First-principles data

Fe2K2RbF7 (space group I4/mmm, #139) by PBE+U -> heat of formation -2.8 eV/atom
In4S3Se3 (space group R32, #155) by DFT (PBEsol) (remark: doubtful: it includes the strain energy of another functional's geometry) -> heat of formation -0.5 eV/atom
FeLaSi (space group I4_1md, #109) by DFT (PBE) -> heat of formation -0.4 eV/atom
GeHf2N4 (space group P2_1/m, #11) by DFT (PBE) (remark: doubtful: it includes the strain energy of another functional's geometry) -> heat of formation -1.0 eV/atom
CoAgAl5 (space group Cm) by MACE-MPA-0 (machine-learned potential) -> heat of formation -0.1 eV/atom
WTaCN (space group P3m1, #156) by DFT (PBEsol) -> heat of formation -0.5 eV/atom
Zn3CdMgTe5 (space group R3m, #160) by DFT (PBE) -> heat of formation -0.5 eV/atom
HfBaS3 (space group P3m1, #156) by DFT (PBEsol) -> heat of formation -1.6 eV/atom
Zr3CN (space group R-3, #148) by DFT (PBEsol) -> heat of formation -1.1 eV/atom
HfSnO4 (space group P4/mmm) by MS2 (remark: doubtful: it includes the strain energy of another functional's geometry) -> heat of formation -2.6 eV/atom
BaSrHgBi2 (space group P3m1) by DFT-LDA (remark: doubtful: it includes the strain energy of another functional's geometry) -> heat of formation -0.8 eV/atom
LaLiGeP2 (space group Pmmm, #47) by PET-OMAD-S (machine-learned potential) -> heat of formation -0.7 eV/atom
Al2ScB5As8 (space group Cm, #8) by r2SCAN meta-GGA -> heat of formation 0.0 eV/atom
SnSrRb2Br6 (space group P2_1/c, #14) by PBE+D3(BJ) (remark: doubtful: it includes the strain energy of another functional's geometry) -> heat of formation -1.8 eV/atom
CoTi3Si4 (space group Pm, #6) by PET-OMat-S (machine-learned potential) -> heat of formation -0.6 eV/atom
Si7Ge (space group Cm, #8) by vdW-DF2 (remark: doubtful: it includes the strain energy of another functional's geometry) -> heat of formation 0.1 eV/atom
AlGaIn2O6 (space group R3, #146) by DFT (PBEsol) -> heat of formation -2.1 eV/atom
In5Tl4Fe4Dy11 (space group Cmmm, #65) by DFT (PBE) -> heat of formation -0.3 eV/atom
Ba2BiNbO6 (space group P4/mmm) by BLYP (remark: doubtful: it includes the strain energy of another functional's geometry) -> heat of formation -2.5 eV/atom
AlRhNiCo (space group I-4m2, #119) by DFT (PBE) (remark: doubtful: it includes the strain energy of another functional's geometry) -> heat of formation -0.3 eV/atom
Ni3Cd3S4 (space group Pm) by DFT-LDA (remark: doubtful: it includes the strain energy of another functional's geometry) -> heat of formation -0.4 eV/atom
GaInSb2 (space group P3m1, #156) by RPBE (remark: doubtful: it includes the strain energy of another functional's geometry) -> heat of formation -0.2 eV/atom
Hf4CSb4 (space group I4/mmm) by SCAN (remark: doubtful: it includes the strain energy of another functional's geometry) -> heat of formation 0.1 eV/atom
MgSiN2 (space group P-6m2, #187) by DFT-LDA -> heat of formation 0.1 eV/atom
orthorhombic RbH2PO4 (space group Fdd2) by DFT (PBE) -> heat of formation -1.8 eV/atom; vs experiment: RbH2PO4 (I-42d): formation enthalpy -1569.7 kJ/mol (298 K)
Ga3In2N5 (space group C2, #5) by PET-MAD-S 1.6+D3(BJ) (machine-learned potential) -> heat of formation -0.5 eV/atom
SnTiS2Se2 (space group P3m1, #156) by PBE+D3(BJ) -> heat of formation -0.8 eV/atom
GaSc3O6 (space group R32, #155), R32 ordering, 38% unlike pairs by vdW-DF-cx (remark: doubtful: it includes the strain energy of another functional's geometry) -> heat of formation -3.3 eV/atom
BiNaO3 (space group R3c, #161), initial symmetry: Cc (No. 9) by DFT (PBEsol) -> heat of formation -1.2 eV/atom
scheelite-type MoBaO4 by DFT-LDA (remark: doubtful: it includes the strain energy of another functional's geometry) -> heat of formation -2.9 eV/atom; vs experiment: formation enthalpy -1538 kJ/mol (tetragonal)
GaSc4N5 (space group R-3m, #166) by DFT (PBE) -> heat of formation -1.5 eV/atom
Sn2PbSrO6 (space group P4/mmm, #123) by DFT (PBEsol) -> heat of formation -1.8 eV/atom